Computed values

Task: estimate the RPBE result for ordered In₀.₅GaAl₀.₅Se₃ (space group Cm, no. 8).
Answer: theoretical band-gap energy 0.82 eV

Task: estimate the PW91 result for SrTiO3 (space group Imma).
Answer: theoretical band-gap energy 1.89 eV
When SrTiO3 (perovskite) is measured, the band gap is 3.2 eV (approximate value).

Task: estimate the HSE result for La2ScAlO6 (space group P4/mmm) (at 3 GPa).
Answer: theoretical band-gap energy 4.38 eV

Q: What does WC give for La₂Pd₃IrSi₄ (space group P4mm, no. 99) (at the lattice parameters of La₂Pd₃IrGe₄)?
A: The theoretical band-gap energy is 0.00 eV.